1. CoLa₃Ni (space group C2/m, monoclinic): r²SCAN B 31.9 GPa